Simulation summary

Formula  Case  Theory  Remark  Result
the reaction N2H4* → 2 NH2* on Ir(211) precovered with 1.6 hfac per nm²  1.82 nm² cell, hfac: hexafluoroacetylacetonate  rev-vdW-DF2  this method missed its lab check on clean surfaces' barriers; any barrier to entering the layer is left out  apparent activation barrier, referenced to the gas-phase reactant -2.50 eV
In single atom on free-standing 1L 1H-MoS2 with an opposite-face S divacancy at minimum separation, at 2% biaxial tensile strain  -  rev-vdW-DF2 on r²SCAN+rVV10 geometries  the same calculation in r2SCAN+rVV10 missed its lab check  E_bind at the most favourable binding site, free-atom reference, positive when bound 2.52 eV; transition-state energy relative to the isolated atom, for passage through the sheet 0.44 eV; most favourable site energy, adatom on the perfect sheet taken as zero -0.94 eV; energy change from an adatom on the pristine sheet to the transition state for crossing the sheet 2.01 eV
clean (111)-oriented Cu2O surface  Cl atom (in ClH2Si; bonded to Si, and to Cu of the surface) of reacted SiH2Cl2 (split into ClH2Si (on Cu and O) and Cl (on Cu)), adsorbed at a surface density of 0.81 × 10¹⁴ per cm²  r²SCAN+rVV10  another termination may be more stable; the surface is metastable, as it has a lower form; includes a rearrangement of the slab; other products may be lower  bonded Cl–Si distance 2.18 Å; chlorine–copper bond distance to the surface 2.23 Å; height z (z = 0 at the top heavy atom of the adsorbate-free surface) 1.6 Å
gaseous YCl3(NCMe)  name: (acetonitrile)trichloroyttrium  G0W0@ωB97X-D3(BJ)//ωB97X-D3(BJ)  not checked against measurements  IE of occupied level 7, numbered from the top with degenerate levels merged 17.9 eV; IE of occupied level 8, numbered from the top with degenerate levels merged 19.3 eV; IE of occupied level 9, numbered from the top with degenerate levels merged 23.3 eV; IE of occupied level 10, numbered from the top with degenerate levels merged 26.9 eV; IE of occupied level 11, numbered from the top with degenerate levels merged 31.0 eV; IE of occupied level 12, numbered from the top with degenerate levels merged 33.0 eV